Computed values

| formula | symmetry | case | theory | remark | result | lab value |
|---|---|---|---|---|---|---|
| zinc-blende GaP | F-43m | (110) surface, 15.4 Å film | PBE+D3 | doubtful: it includes the strain energy of another functional's geometry | specific surface energy 0.97 J/m^2 | surface energy = 1.9 J/m² (zinc-blende, (110) face) |
| pyrite-type OsS2 | Pa-3 | (001) surface, 11.2 Å film | r²SCAN | - | specific surface energy 1.49 J/m^2 | - |
| Sc2Pt3Si2 | Pbam | (010) surface, 8.7 Å film | GGA-PBEsol | - | average nearest-neighbor distance 2.529 angstrom; extent of the slab's atomic coordinates along the surface normal 7.150 angstrom; smallest interatomic separation 2.385 angstrom | - |
| C40 NbSi2 | P6422 | (0001) surface, 8.8 Å film | GGA-PBEsol | - | average nearest-neighbor distance 2.562 angstrom; extent of the slab's atomic coordinates along the surface normal 6.596 angstrom; smallest interatomic separation 2.539 angstrom | - |
| SnSiGe2 | I-42d | (110) surface, 10.3 Å film, hydrogen-capped | PBE+D3 | - | electron affinity (EA) 3.57 eV | - |
| Si4CGe3 | R3m | neutral germanium monovacancy (VGe) (site 2 of 3), simulation box of 32 atoms | DFT-LDA | - | near-Fermi-level density of states (DOS, window half-width ≈ 0.4 eV) 0.167 states/eV per atom | - |
| Y2VPO8 | I-4m2 | - | GGA-PBEsol | - | S-wave velocity of the polycrystalline material 3.621 km/s; Debye temperature (elastic) 520.0 K | - |
| CdO | Fm-3m | P substituting for O, 1 in 16 | SevenNet-0 (machine-learned potential) | - | substitution energy 3.14 eV | - |